Calculated properties

Calculations on KIrSe$_{2}$ (R$\bar{3}$m) with RS-DDH yield a calculated lowest direct band-gap energy E$_{dir}$ of 1.841 eV.
With HSE06, we obtain for MgZn$_{2}$As$_{2}$ (P$\bar{3}$m1) a formation energy per atom of -0.44 eV atom⁻¹.
Calculations on ordered SnS$_{0.25}$Se$_{0.5}$Te$_{0.25}$ (R3m) (on the lattice of Ge4SSe2Te) with HSE06 yield a DOS within ~0.2 eV of E$_{F}$ of 0.123 states/eV per atom.
Calculations on SrHg$_{2}$Ge$_{2}$ (I4/mmm) with HSE06 (remark: without LO-TO splitting) yield a highest optical phonon frequency at Γ of 139 cm^-1.
Calculations on TiNi$_{5}$ (Cmmm) with EAM (force field) yield a lowest ω$_{opt}$(Γ) (< 0 if imaginary) of 165.3 cm^-1.
Calculations on Al$_{2}$SnS (I$\bar{4}$2d) with PET-OMAD-S (machine-learned potential) yield a lowest ω$_{opt}$(Γ) (< 0 if imaginary) of 55.02 cm^-1.
Calculations on Nb$_{2}$VMo (Fm$\bar{3}$m) with rSCAN yield a DOS within ~0.2 eV of E$_{F}$ of 1.248 states/eV per atom and an average electron speed at the Fermi level of 4.942 10⁵ m/s.
With SCAN, we obtain for Cu$_{2}$CdSiSe$_{4}$ (I$\bar{4}$2m) a calculated E$_{gap}$ of 0.65 eV.
Calculations on GaGeAs (R$\bar{3}$m) with PBEsol yield an isotropic shear modulus μ (Hill approximation) of 42.66 GPa, a Hill-averaged Young's modulus of 105.3 GPa, a C$_{11}$ of 124.6 GPa, a C$_{12}$ of 39.45 GPa, a C$_{13}$ of 28.03 GPa and a C$_{33}$ of 155.0 GPa.
With PBEsol, we obtain for Ga$_{4}$N$_{3}$As (Pmm2) a formation energy per atom of -0.30 eV atom⁻¹.
Calculations on ZrNiZnAl (P$\bar{6}$m2) with HSE06 yield a DOS within ~0.2 eV of E$_{F}$ of 0.247 states/eV per atom.
Calculations on MgBe$_{5}$S$_{2}$Te$_{4}$ (P3m1) (+1.5% uniaxial strain along [0001]) with PBEsol+D3(BJ) yield a V/N of 20.4 Å³ per atom.